Computed values

crystal & space group & system & functional & distance from the Ir atom to its nearest neighbour, O (charge -2) [Å] & displacement of the Ir atom from the lattice site (charge -2) [Å] & distance from the Ir atom to its nearest neighbour, O (charge -4) [Å] & displacement of the Ir atom from the lattice site (charge -4) [Å] \\
\hline
YAG (Y3Al5O12) & No. 230 & substitutional Ir on the Al site (Ir_Al), 16a site, CN = 6 (O), d_avg = 1.92 Å & r2SCAN & 2.06 & 0.33 & 2.01 & 1.19 \\